Calculated properties

r2SCAN run on ordered Ta0.5Nb0.5Zn (No. 123) finished: R at λ = 450 nm = 52 %, R at λ = 550 nm = 46 %, R at λ = 633 nm = 48 %, R at λ = 650 nm = 49 %
r2SCAN run on YIrGe (P-62m) finished: R at λ = 450 nm = 40 %, R at λ = 550 nm = 38 %, R at λ = 633 nm = 47 %, R at λ = 650 nm = 49 %
r2SCAN run on LaAl4 (Imma) finished: R at λ = 450 nm = 70 %, R at λ = 550 nm = 69 %, R at λ = 633 nm = 68 %, R at λ = 650 nm = 68 %
r2SCAN run on CsHg2 (No. 74) finished: R at λ = 450 nm = 34 %, R at λ = 550 nm = 21 %, R at λ = 633 nm = 18 %, R at λ = 650 nm = 18 %
r2SCAN run on ScPtSi3 (No. 10) finished: R at λ = 450 nm = 49 %, R at λ = 550 nm = 48 %, R at λ = 633 nm = 49 %, R at λ = 650 nm = 49 %
r2SCAN run on CrRh2Ir (No. 123) finished: R at λ = 450 nm = 69 %, R at λ = 550 nm = 72 %, R at λ = 633 nm = 73 %, R at λ = 650 nm = 74 %
r2SCAN run on Zr8Ag (No. 139) finished: R at λ = 450 nm = 53 %, R at λ = 550 nm = 53 %, R at λ = 633 nm = 58 %, R at λ = 650 nm = 59 %
r2SCAN run on Mg2Pt3Al (Cmmm) finished: R at λ = 450 nm = 55 %, R at λ = 550 nm = 54 %, R at λ = 633 nm = 60 %, R at λ = 650 nm = 61 %
r2SCAN run on Sr5Ag2Sn (No. 140) finished: R at λ = 450 nm = 46 %, R at λ = 550 nm = 52 %, R at λ = 633 nm = 56 %, R at λ = 650 nm = 57 %
r2SCAN run on NbPt6In (No. 123) finished: R at λ = 450 nm = 64 %, R at λ = 550 nm = 62 %, R at λ = 633 nm = 59 %, R at λ = 650 nm = 59 %
r2SCAN run on Ca3Au4In2 (No. 12) finished: R at λ = 450 nm = 57 %, R at λ = 550 nm = 61 %, R at λ = 633 nm = 54 %, R at λ = 650 nm = 55 %
r2SCAN run on ZrCoCuIn (No. 216) finished: R at λ = 450 nm = 41 %, R at λ = 550 nm = 45 %, R at λ = 633 nm = 46 %, R at λ = 650 nm = 46 %
r2SCAN run on La6RhIr2Pt (No. 146) finished: R at λ = 450 nm = 46 %, R at λ = 550 nm = 45 %, R at λ = 633 nm = 41 %, R at λ = 650 nm = 43 %
r2SCAN run on BaCuAg (No. 187) finished: R at λ = 450 nm = 46 %, R at λ = 550 nm = 54 %, R at λ = 633 nm = 57 %, R at λ = 650 nm = 58 %
r2SCAN run on ErPd2Ge (No. 62) finished: R at λ = 450 nm = 48 %, R at λ = 550 nm = 53 %, R at λ = 633 nm = 54 %, R at λ = 650 nm = 53 %
r2SCAN run on Hf3Ru4Sn (No. 47) finished: R at λ = 450 nm = 47 %, R at λ = 550 nm = 48 %, R at λ = 633 nm = 49 %, R at λ = 650 nm = 49 %
r2SCAN run on Nb9Pt4Ge (No. 140) finished: R at λ = 450 nm = 58 %, R at λ = 550 nm = 61 %, R at λ = 633 nm = 63 %, R at λ = 650 nm = 64 %
r2SCAN run on SrMgPd2Ga2 (No. 164) finished: R at λ = 450 nm = 42 %, R at λ = 550 nm = 76 %, R at λ = 633 nm = 78 %, R at λ = 650 nm = 77 %
r²SCAN+rVV10 run on TeSe (Pmmn) finished: R at λ = 450 nm = 36 %, R at λ = 550 nm = 42 %, R at λ = 633 nm = 41 %, R at λ = 650 nm = 41 %
r2SCAN run on ScMg2SnC (No. 123) finished: R at λ = 450 nm = 41 %, R at λ = 550 nm = 40 %, R at λ = 633 nm = 48 %, R at λ = 650 nm = 51 %
r2SCAN run on YPdSi2 (No. 63) finished: R at λ = 450 nm = 46 %, R at λ = 550 nm = 51 %, R at λ = 633 nm = 52 %, R at λ = 650 nm = 52 %
r2SCAN run on Hf2RhIr (Pmmn) finished: R at λ = 450 nm = 41 %, R at λ = 550 nm = 45 %, R at λ = 633 nm = 51 %, R at λ = 650 nm = 52 %
r2SCAN run on Zr5Pb3O (P63/mcm) finished: R at λ = 450 nm = 49 %, R at λ = 550 nm = 46 %, R at λ = 633 nm = 48 %, R at λ = 650 nm = 48 %
r2SCAN run on Tm5Mg24 (No. 217) finished: R at λ = 450 nm = 71 %, R at λ = 550 nm = 71 %, R at λ = 633 nm = 77 %, R at λ = 650 nm = 77 %